Crystal; Case; Theory; Remark; Arrhenius activation energy at 250 °C, relative to the adsorbed state [eV]; Common logarithm of the forward reaction rate coefficient (per second, from the adsorbed state) at 250 °C; log10(k_rev/s⁻¹) at 250 °C; log10 of the site-normalised forward rate (s⁻¹) at 250 °C, reverse step neglected
amorphous SiO2 with 4.1 OH per nm²; "reaction OctSH → C8H17S* + H* (by S-H scission, opening one of the surface's Si-O bonds; OctSH = 1-octanethiol), 2.90 nm² cell, gas at 10 Pa"; transition-state theory on ωB97M-V//r2SCAN+rVV10; "r2SCAN+rVV10 missed its lab check on sticking probabilities; a lower path may exist; one patch of a glass that a learned potential made; the slab has a lower form; with estimated vibrations"; 1.89; -6.3; 0.8; -11.4